DFT results

At the rev-vdW-DF2 level, the Ta_Ni defect at a site 2.0 Å under the (111) surface of ferromagnetically ordered Ni shows a height of Ta relative to the top atomic plane of the clean surface of -1.87 angstrom, a Ta displacement from the ideal lattice site of 0.13 angstrom, a closest tantalum–nickel contact distance of 2.49 angstrom, a Bader charge on Ta of 1.25 e, a ΔM_slab of -4.9 μB and a greatest distance moved by a host atom of 0.16 angstrom.